Computed values

| Compound | Case | Theory | Remark | Transition level above valence band of amorphous Al2O3 (0/-1) [eV] |
|---|---|---|---|---|
| interstitial H near the interface of amorphous Al2O3 on amorphous SiO2 | 1.5 Å into the amorphous SiO2 from interface 2, bonded to 1 O at charge +1, bonded to 1 Al at charge -1 | r²SCAN | one site in one model; a metastable level in HSE06; its depth differs with its charge; the same calculation in HSE06 missed its lab check | 1.03 |